Computed values

Task: estimate the r²SCAN+rVV10 result for Sn5S6Te4 (P3m1) (+1.6% biaxial strain in the (0001) plane).
Answer: mean density of states in a window of roughly ±0.4 eV centred on EF 0.210 states/eV per atom

Task: estimate the r²SCAN+D3(BJ) result for PtSSe3V (P3m1, trigonal).
Answer: mean density of states in a window of roughly ±0.2 eV centred on EF 0.452 states/eV per atom, spin polarization near the Fermi level 73.98 % and largest atomic spin magnetic moment 1.524 Bohr magnetons

Task: estimate the r²SCAN+rVV10 result for CCl3F3Si (C2/m) (at 3 GPa).
Answer: calculated minimum vertical band gap 6.596 eV

Q: What does r²SCAN+D4 give for In5S9Sb (P31m, trigonal) (remark: doubtful: it includes the strain energy of another functional's geometry)?
A: The ΔEf is -0.74 eV/atom.

Task: estimate the hybrid DFT (HSE06) result for disodium cyanamide (Na2CN2) (C2/m, monoclinic) (biaxially strained by +2% in the (001) plane).
Answer: calculated Eg 4.27 eV

Q: What does DFT (r2SCAN) give for La4PSbAs2 (Cmmm)?
A: The mean density of states in a window of roughly ±0.2 eV centred on EF is 0.053 states/eV per atom.

Q: What does r²SCAN+D3(BJ) give for PtSe6SnV (Cm, monoclinic) (without spin polarization)?
A: The mean density of states in a window of roughly ±0.4 eV centred on EF is 0.510 states/eV per atom.

Q: What does DFT (r2SCAN) give for BiLu2N (P4/nmm, tetragonal) (remark: doubtful: the cell is unstable against strain in DFT)?
A: The single-crystal elastic constant C11 is 117.4 GPa, the single-crystal elastic constant C12 is 141.3 GPa, the single-crystal elastic constant C13 is 26.46 GPa, the single-crystal elastic constant C33 is 137.9 GPa and the single-crystal elastic constant C44 is 24.34 GPa.

Task: estimate the DFT (LDA) result for C6MoSi4Zr (Pmm2, orthorhombic).
Answer: mean density of states in a window of roughly ±0.4 eV centred on EF 0.193 states/eV per atom

Task: estimate the RPA@r²SCAN result for TaNbWMo (P4/nmm).
Answer: relative energy E_rel (reference: P4mm ordering) -1.251 meV atom⁻¹

Task: estimate the DFT (r2SCAN) result for CoNi3Si8 (Cmmm, orthorhombic) (+2.25% (010) biaxial strain, out-of-plane dimension fixed) (remark: doubtful).
Answer: elastic strain energy 14.08 meV atom⁻¹

Q: What does MACE-MPA-0 (machine-learned potential) give for Mg2S4Ti (P-3m1, trigonal)?
A: The ΔEf is -1.27 eV/atom.

Task: estimate the r²SCAN+D3(BJ) result for C9H5N (P-1, triclinic) (remark: doubtful).
Answer: electron band mass 2.10 m0

Task: estimate the HSE06+D3(BJ) result for C4H6O4 (P2_1/c, monoclinic).
Answer: ΔEf -0.60 eV/atom

Q: What does DFT-PBEsol give for Al2AsBiGe2Sr4 (Pm, monoclinic)?
A: The volume is 30.5 Å3/atom.

Task: estimate the B3LYP result for AgF6KPt (P312, trigonal) (biaxially strained by +2% in the (0001) plane).
Answer: calculated minimum vertical band gap 4.523 eV and median optical transition energy E_med 10.55 eV